Calculations on orthorhombic Ga₂AlN₃ in Imm2, No. 44 with r2SCANh yield a net moment of 0.00 μB/atom. Calculations on Sr5Al6O14 in Cmc21 with r2SCAN yield a net moment of 0.00 μB/atom. With r2SCAN, we obtain for orthorhombic UWO₅ in P222₁, No. 17 a net moment of 0.00 μB/atom. With r2SCAN+U+rVV10, we obtain for triclinic Mg₂VWO₆ in P1, No. 1 a net moment of 0.30 μB/atom. Calculations on tetragonal TiVN in P4/nmm, No. 129 with r2SCAN yield a net moment of 0.00 μB/atom. With r2SCAN, we obtain for triclinic La₄In₄O₁₁ in P1, No. 1 a net moment of 0.00 μB/atom. Calculations on rhombohedral La₃Cu₂ in R3̄, No. 148 with r2SCAN (remark: the magnetic order is undecided) yield a net moment of 0.13 μB/atom. Calculations on orthorhombic Hg₂ZnS₃ in Imm2, No. 44 with r2SCAN yield a net moment of 0.00 μB/atom. With r2SCAN, we obtain for VPd6Al in P4/mmm a net moment of 0.00 μB/atom. Calculations on Ba6Ga2O8(O2) in I4/m with r2SCAN yield a net moment of 0.00 μB/atom. Calculations on trigonal FeCo₅ in P3̄m1, No. 164 with r2SCAN yield a net moment of 2.06 μB/atom. Calculations on tetragonal Tb₂MgGe₂ in P4/mbm, No. 127 with r2SCAN (remark: 4f moments left out) yield a net moment of 0.00 μB/atom. With r2SCAN, we obtain for orthorhombic Sc₂SbSe in Pmmn, No. 59 a net moment of 0.00 μB/atom. Calculations on rhombohedral Bi₃MgO₆ in R3̄, No. 148 with r2SCAN yield a net moment of 0.10 μB/atom. Calculations on cubic La₃ZnCl₃ in Pm3̄m, No. 221 with r2SCAN+rVV10 yield a net moment of 0.00 μB/atom. With r2SCAN, we obtain for AlB2-type ScB2 in P6/mmm a net moment of 0.00 μB/atom. Calculations on zinc-blende AlAs in F-43m with HSEsol yield a net moment of 0.00 μB/atom. Calculations on rhombohedral BiSbTeSe₂ in R3m, No. 160 with HSE06+D3 yield a net moment of 0.00 μB/atom. Calculations on rhombohedral Co₃AlO₆ in R3, No. 146 with r2SCAN+U yield a net moment of 0.00 μB/atom. With r2SCAN+U, we obtain for monoclinic Na₄CoO₃ in Cc, No. 9 a net moment of 0.00 μB/atom. Calculations on trigonal ZrSn₂O₆ in P3̄1m, No. 162 with r2SCAN yield a net moment of 0.00 μB/atom. With r2SCAN+U, we obtain for cubic ErCu₆O₈Cl in Fm3̄m, No. 225 (remark: 4f moments left out) a net moment of 0.25 μB/atom. Calculations on monoclinic Ta₂Ni₉Cu in C2/m, No. 12 with r2SCAN yield a net moment of 0.00 μB/atom. Calculations on BaSeO4 in Pnma with r2SCAN+rVV10 yield a net moment of 0.00 μB/atom.